Computed values

When C_O-F_O in monoclinic zirconia (P2₁/c, no. 14) (charge 0, spin 1/2, on the O site with 4 Zr at a mean 2.21 Å and the O site with 3 Zr at a mean 2.09 Å, about C1 symmetry, nucleus: O with 4 Zr at 2.14 to 2.30 Å, 2.75 Å from the atom with the most spin) is calculated with DD-PBE0 on HSE06 geometries (remark: this charge is never the stable one), the ¹⁷O hyperfine coupling (Axx + Ayy + Azz)/3 is -12.1 MHz, the anisotropic part b of the ¹⁷O hyperfine interaction (A∥ = a_iso + 2b) is -5.86 MHz and the net spin within the atom's Voronoi cell is 0.038 electrons.
When the recoil ejection of SiI from the surface of slab of Si(100)-(2×1) with each dimer atom capped by one H and 5.1 caps per nm² subsequently exchanged for I (kick along the outward normal to the group SiI as a whole, which has 3 Si-Si bonds to the surface and whose Si lies 2.35 Å below the highest atom, 1.18 nm² cell at 0 K) is calculated with r2SCAN molecular dynamics (remark: not checked against measurements; it's so stretched that it may come apart), the estimated asymptotic outward kinetic energy of SiI for an initial recoil energy of 29.71 eV is 20.04 eV.
We ran r2SCAN ΔSCF on r2SCAN+rVV10 geometries on a C atom (bonded to 3 H and C; one of 2 alike) of intact adsorbed iPrOH on clean α-Al₂O₃(0001) surface (coverage 0.73 per nm²) (remark: not checked against measurements) and found that its C 1s XPS binding-energy shift relative to C bonded to 3 H and C in gaseous propan-2-ol, mean over 2 such atoms is -0.22 eV, its initial-state part of the C 1s shift (relative to C bonded to 3 H and C in gaseous iPrOH, a mean over 2 such atoms) is 0.70 eV and its final-state (screening) part of the C 1s shift (relative to C bonded to 3 H and C in gaseous iPrOH, a mean over 2 such atoms) is -0.92 eV.
We ran HISS + transition-state theory with a kT/h prefactor on an O vacancy near the interface of Al-doped HfO₂/SiO₂ on Si(001) (0.8 Å into the amorphous SiO2 from interface 2, the first interface of SiO2 with HfO2, total charge 0, reaction: Si-Si + a free H atom → Si• + H-Si, or a bridge of H) (remark: one path at one site in one model; may include a change elsewhere in the stack; not checked against measurements) and found that its log10 of the ZPE-corrected reverse rate constant in s⁻¹ at 125 °C is 3.1 and its log10 of the ZPE-corrected reverse rate constant in s⁻¹ at 400 °C is 7.4.
When a free-standing 0.61 nm thick (110) film of Mo3Al (Pm-3n) (7 atomic layers, both faces Mo-terminated and cut 0.87 Å above the next Al layer) is calculated with PBEsol on rescaled r2SCAN geometries (remark: not checked against measurements), the E − E_bulk per atom (0 K, μ of excess atoms set to that of metallic Al) is 0.864 eV per atom and the surface energy per nominal area at 0 K (excess atoms referenced to Al metal) is 2.83 J/m^2.
We ran DD-PBE0 on HSE06 geometries on Zr_Al-Hᵢ in AlN (aluminum nitride) (charge +1, spin 1/2, about Cs symmetry) (remark: this charge is never the stable one) and found that its total aluminum spin population is 0.06 electrons, its total hydrogen spin population is 0.50 electrons, its total nitrogen spin population is 0.42 electrons and its total zirconium spin population is 0.02 electrons.
When the recoil ejection of Ni from the surface of bare NiAl(110) surface (kick along the outward normal to the Ni atom, which has 4 Ni-Ni and 6 Ni-Al bonds to the surface and lies 0.17 Å below the highest atom, 0.92 nm² cell at 0 K) is calculated with r2SCAN meta-GGA, the mean Ni-Ni anchoring bond length, pre-kick is 2.83 Å, the mean length of its Ni-Al bonds to the surface before the kick is 2.45 Å, the Bader charge on the kicked Ni atom before the kick is -1.71 e, the mean Bader charge on the bonded Al neighbors before the kick is 1.60 e and the mean Bader charge on the bonded Ni neighbors before the kick is -1.70 e.
We ran binary-encounter-Bethe (BEB) theory on G0W0 levels//ωB97X-D3(BJ) on gaseous SnMe2(tBu) (name: (tert-butyl)dimethyltin) (remark: not checked against measurements) and found that its total electron-impact ionization cross section Q_ion(50 eV) is 22.7 Å², its total electron-impact ionization cross section Q_ion(70 eV) is 23.4 Å², its total electron-impact ionization cross section Q_ion(100 eV) is 22.2 Å², its total electron-impact ionization cross section Q_ion(200 eV) is 17.0 Å², its total electron-impact ionization cross section Q_ion(500 eV) is 9.70 Å² and its total electron-impact ionization cross section Q_ion(1000 eV) is 5.81 Å².
We ran r2SCAN-D4/SMD//B3LYP-D4 on Si–N bond scission by aqueous HF/HCl in the SiN_x model cluster Si(OH)₂F-NHSiH₃ (3 further explicit waters, etchant at 1 mol/L, its parts already together, associative path) (remark: this method missed its lab check; ωB97M-V's Si-N barriers are far below those from measured etch rates) and found that its Δ‡G at 25 °C (greatest increase from the reactants or any preceding local minimum) is 29.4 kJ/mol and its log₁₀(k_TST/s⁻¹) per bond (25 °C, [preassociated etchant] = 1 M) is 7.6.
When the sublimation Ga2(C3H7S)6(s) → Ga2(C3H7S)6(g) (C3H7S has SMILES CC(C)[S-]) (molecular crystal, space group P-1, 1 formula unit per primitive cell, hypothetical packing copied from the Al analogue, an ordered model of a disordered crystal) is calculated with rev-vdW-DF2 (remark: this method missed its lab check on differences between like compounds; this functional's sublimation energies depend on the pseudopotentials), the subl. enthalpy (298 K) is 157.7 kJ/mol.
When the scission by aqueous OH⁻ of the Ge–N bond in a GeF₃-NH₂ cluster modeling the oxidized surface of germanium nitride (3 further explicit waters, etchant at 1 mol/L, associative path) is calculated with LC-ωPBE-D3(BJ)/SMD//B3LYP-D4 (remark: this method missed its lab check), the Δ‡G at 25 °C (greatest increase from the reactants or any preceding local minimum) is 49.8 kJ/mol and the log10 of the Eyring rate constant per bond (s⁻¹) at 25 °C and 1 M etchant is 4.1.
When O trapped at a vacancy of Ti in TiTaN2 (I41/amd) (O next to 1 Ti and 2 Ta and 3 N) is calculated with r2SCAN meta-GGA (remark: the real crystal is probably full of vacancies, unlike this ideal one), the energy quantum of the softest of the three localised oxygen vibrations with the host held fixed is 65 meV, the second-lowest of the three local vibrational mode energies of O (host atoms fixed) is 82 meV and the vibrational quantum hν of O in a rigid host (stiffest of three modes) is 86 meV.
We ran r2SCAN meta-GGA on an O atom (bonded to 4 Ga at 1.88 to 2.21 Å) in amorphous gallium-zinc oxide (5:1 Ga:Zn) (defect-free, quenched sample 5) (remark: such values missed their lab check; a learned potential made the glass) and found that its ¹⁷O C_Q is 2.84 MHz and its EFG tensor asymmetry is 0.78.
We ran B3LYP-D4/C-PCM with no outer waters on aqueous [Al(C2H4NO2)(H2O)4]²⁺ (octahedral, singlet, ligand bound by 1 amine N and 1 carboxyl O; ligand, in any protonation state: glycinate) and found that its highest harmonic vibrational frequency is 3803 cm-1.
When Er_Ga in GaP (gallium phosphide) (in the growth that favours it most, with chemical potentials relative to the elements of -2.61 eV for Er and 0 eV for Ga) is calculated with r2SCAN with HSE06 band edges (remark: the guest's 4f shell is frozen; not checked against measurements), the defect formation energy ΔHD,q (q = +2, EF = EV) is 2.95 eV, the defect formation energy ΔHD,q (q = 0, EF = EV) is 2.40 eV and the defect formation energy E^f for a mid-gap Fermi level is 2.40 eV.
When the (101̄0) surface of GaN, capped with one OH per top-layer Ga and one H per top-layer N, in which 6.1 OH per nm² have been replaced by Br (0.99 nm² cell) is calculated with r2SCAN+rVV10, the vacuum potential energy step change from the unmodified surface, relative to the deep-slab potential is 1.07 eV.
We ran RPBE ΔSCF on r2SCAN+rVV10 geometries on a C atom (in CO; bonded to O, and to 3 W of the surface) of the adsorbed product of the step Ni(CO)4 → Ni(CO)3* + CO* on pristine tungsten (110) substrate (coverage 0.88 per nm²) (remark: not checked against measurements; the product may have lower forms) and found that its C 1s BE shift (adsorbate-free surface WF added, ref. C bound to O and Ni in Ni(CO)₄ gas) is -4.19 eV.
When Ir(100) slab, initially bare, with N surface coverage of 6.8 atoms per square nanometre (1.18 nm² cell) is calculated with r2SCAN+rVV10 (remark: from a provisional projection), the average back-bond ICOHP to Ir before surface modification (bonds that stay intact, surface Ir that receives 1 added N) is -1.62 eV and the bond-averaged ICOHP for intact back bonds from surface Ir with 1 added N to neighboring Ir, after modification is -1.36 eV.
When the gas-phase ligand exchange RuH2Cl2 + AlH3 → RuH3Cl + AlH2Cl is calculated with collision theory for hard spheres 5 Å across (remark: not checked against measurements; no saddle was found, and the real rate may be far lower; needs a change of spin, so may be far slower; the pair may be trapped as a complex), the log10 of the upper limit to the high-pressure rate constant (cm³ molecule⁻¹ s⁻¹) for the singlet pathway at 100 °C is -9.4, the log10 of the upper limit to the high-pressure rate constant (cm³ molecule⁻¹ s⁻¹) for the singlet pathway at 200 °C is -9.3, the log10 of the upper limit to the high-pressure rate constant (cm³ molecule⁻¹ s⁻¹) for the singlet pathway at 300 °C is -9.3 and the log10 of the upper limit to the high-pressure rate constant (cm³ molecule⁻¹ s⁻¹) for the singlet pathway at 400 °C is -9.2.
We ran LAK on r2SCAN geometries on an In atom (bonded to 5 O and 1 H; to 6 O without the defect; 1.95 Å from the defect) at interstitial H (charge -1; as H on metal; nearest metals Zn at 1.7 Å, In at 2.0 Å, Zn at 2.7 Å, In at 2.8 Å and Zn at 2.9 Å) in amorphous In-Zn oxide (In:Zn = 1:2) (remark: such values missed their lab check, which had only other elements; a learned potential made the glass; usually not the lowest form at this charge; includes a lasting rearrangement of the glass) and found that its C_Q (e²qQ/h) of ¹¹⁵In is 105 MHz.
When an ordered alloy with Sn on 1 of 8 Ge sites in Ge (Fd-3m) (neutral Ge7Sn cell of symmetry P-43m, in shear on (111) along [11-2], other stresses relaxed) is calculated with RPBE, the shear stress based on instantaneous area at a shear strain γ of 21% is 4.15 GPa, the shear stress based on instantaneous area at a shear strain γ of 24.5% is 4.16 GPa, the shear stress based on instantaneous area at a shear strain γ of 28% is 4.14 GPa and the shear stress based on instantaneous area at a shear strain γ of 31.5% is 4.06 GPa.
We ran r2SCAN meta-GGA on an O atom (bonded to 1 In and 2 Zn at 1.92 to 2.05 Å) in amorphous In-Zn oxide (In:Zn = 1:3) (defect-free, quenched sample 7) (remark: such values missed their lab check; a learned potential made the glass) and found that its ¹⁷O C_Q is 3.58 MHz and its EFG tensor asymmetry is 0.51.
We ran ωB97M-V/SMD//B3LYP-D4 on Si-O bond breaking by HF₂⁻ in the water-solvated Si(CH₃)(OH)₂-OSiH₃ cluster model of a low-permittivity organosilicate (no further explicit waters, etchant at 1 mol/L, associative path) (remark: this method missed its lab check; with so few waters the barrier may be far off) and found that its Δ‡G at 25 °C (greatest increase from the reactants or any preceding local minimum) is 42.8 kJ/mol, its log10 of the Eyring rate constant per bond (s⁻¹) at 25 °C and 1 M etchant is 5.3 and its decimal logarithm of the second-order Eyring rate coefficient per bond in dm³ mol⁻¹ s⁻¹ at 25 °C and infinite dilution is 6.3.
When Oᵢ in stibnite antimony trisulfide is calculated with HSE06 hybrid DFT (remark: a lower state may be missing; a further charge may be stable; this method missed its lab check), the most positive stable charge state is 4 e and the minimum stable charge state is -2 e.